{"formula": "zinc-blende gallium arsenide", "sg": "F-43m", "case": "missing gallium atom paired with a boron-for-gallium substitution, charge -1, spin 1, about Cs symmetry, nucleus: As with 4 Ga at 2.45 to 2.48 Å, 7.9 Å from the atom with the most spin, mean of 2 alike", "xc": "HSE06", "⁷⁵As nuclear quadrupole coupling constant [MHz]": 12.6, "electric field gradient asymmetry parameter": 0.80, "integrated spin magnetization in the atom's Voronoi volume [electrons]": 0.041, "integrated s spin density inside the atomic PAW sphere [electrons]": 0.001, "spin-up minus spin-down p occupation in the atom's PAW sphere [electrons]": 0.024}